Simulation summary

Crystal  Symmetry  Case  Method  Remark  Result
rhombohedral antimony(III) telluride  R$\bar{3}$m  As interstitial defect  r²SCAN+rVV10  -  Bader charge of the As atom (defect charge -1) -0.30 e
hydroxylated m-HfO$_{2}$($\bar{1}$11) with 2.3 terminal and 2.3 bridging OH groups per nm²  -  band of the rock of CH3 bonded to N (the 3rd highest in wavenumber of 3 such; 2 modes per cell) at the reacting site after the step O-H* + SiMe2(NMe2)2 → O-SiMe2(NMe2)* + HNMe2, supercell cross-section 1.3 nm²  r²SCAN+rVV10  such values missed their lab check in r2SCAN+rVV10; the product may have lower forms  harmonic wavenumber of the band's lowest mode 1115 cm-1; harmonic wavenumber of the band's highest mode 1122 cm-1
amorphous In-Zn oxide (In:Zn = 2:1)  -  O atom (bonded to 2 In and 2 Zn; to 3 In and 2 Zn without the defect; 3.24 Å from the defect) at an O vacancy holding one H (charge -1; as H on metal; the missing O was bonded to 3 In; nearest metals In at 2.0 Å, In at 2.0 Å, In at 2.2 Å, In at 3.3 Å and In at 3.8 Å)  HSE06 on r²SCAN geometries  such values missed their lab check; a learned potential made the glass; the structure isn't a minimum in HSE06; it may ionize in a larger cell; metals trap two of the electrons, and in HSE06 such forms are almost never as stable as charge +1; includes a lasting rearrangement of the glass  quadrupole coupling C_Q of ¹⁷O -2.99 MHz
amorphous In-Ga-Zn oxide (In:Ga:Zn = 2:3:1)  -  O atom (bonded to 2 Ga and 1 Zn; to 1 In, 2 Ga and 1 Zn without the defect; 3.45 Å from the defect) at interstitial H (charge +1; as a hydroxyl; nearest metals Ga at 2.6 Å, Zn at 2.6 Å, Ga at 2.6 Å, Ga at 2.9 Å and Ga at 3.3 Å)  r2SCAN  such values missed their lab check; a learned potential made the glass  quadrupole coupling C_Q of ¹⁷O 5.12 MHz; field-gradient asymmetry η 0.31
gas-phase ligand exchange Ru(C2H5)Cp(CO)2 + SiH2Cl2 → RuHCp(CO)2 + SiHCl2CH2CH3  -  -  ωB97X-D3(BJ)  -  Ru-C distance (reacting bond in the first reactant) 2.13 Å; Ru-C Mayer bond order (reacting bond in the first reactant) 0.91; Hirshfeld charge on the Ru in the first reactant 0.33 e; Si-H distance (reacting bond in the second reactant) 1.47 Å; Si-H Mayer bond order (reacting bond in the second reactant) 0.94; Hirshfeld charge on the Si in the second reactant 0.35 e
Mo  Im-3m  In on Mo's site at the ⟨100⟩ edge dislocation, Burgers vector ⟨100⟩, line along ⟨011⟩, glide plane (011), one defect per 8.9 Å of line  RPBE on PBEsol geometries  the same calculation in r2SCAN missed its lab check in other metals  binding energy to the dislocation (positive if they attract) 1.45 eV
pre-reaction complex of the gas-phase oxidative addition RhCl(CO)$_{2}$ + NH$_{3}$ → RhH(NH$_{2}$)Cl(CO)$_{2}$  -  in the singlet electronic state  PW6B95-D3(BJ)//ωB97X-D3(BJ)  not checked against measurements  enthalpy at 298 K relative to the separated reactants -146.7 kJ/mol
the gas-phase dissociative ionization e⁻ + CuCp(NCMe) → Cu(NCMe) + Cp⁺ + 2 e⁻  -  NCMe: acetonitrile  r²SCAN-D4//ωB97X-D3(BJ)  not checked against measurements  thermochemical threshold energy at 0 K 11.66 eV